Within ωB97M-V/SMD//B3LYP-D4, the aqueous cleavage of the Si-Si bond of Si(SiH3)2F-SiH3 (a cluster model of silicon) by acid hydrolysis with H3O⁺ (3 further explicit waters, etchant at 1 mol/L, associative path) (remark: this method missed its lab check; a structure keeps a stray imaginary mode; probably too high, as the hydronium must stay beside the bond) is found to have a G(adduct intermediate) − G(separated reactants) at 25 °C of 90.7 kJ mol⁻¹.